DFT results

GaB3N3P [P-6m2]; DFT (PBE) (remark: doubtful: it includes the strain energy of another functional's geometry); formation energy per atom: 1.4 eV atom⁻¹
Ag2AuCo [Pmm2], on the lattice of IrAuAg2; DFT (PBE); avg. NN distance rNN: 2.809 Å; average distance from the Co site to its 12 nearest neighbors: 2.875 Å
Ru2Co3Ni3 [P4mm]; SCAN (remark: doubtful: it includes the strain energy of another functional's geometry); formation energy per atom: 0.1 eV atom⁻¹
MnPtSTe [R3m]; vdW-DF-cx (remark: doubtful: it includes the strain energy of another functional's geometry); formation energy per atom: -0.1 eV atom⁻¹
Nb3AsP2 [Cm], Cm order with 25% unlike pairs; DFT (PBEsol); atomic volume: 16 Å^3/atom
NbTaCN [C2]; SevenNet-l3i5 (machine-learned potential); polycrystalline transverse sound velocity: 3.568 km/s; θD from the mean sound velocity: 528.2 K
BiHfBaNaO6 [F-43m], -1.5% uniaxial strain along [110]; DFT (r2SCAN); strain energy: 2.149 meV atom⁻¹; applied uniaxial stress (σ > 0 for tension): -3.294 GPa
Zr2SrCaO6 [P4/mmm]; DFT (PBE) (remark: doubtful: it includes the strain energy of another functional's geometry); formation energy per atom: -3.2 eV atom⁻¹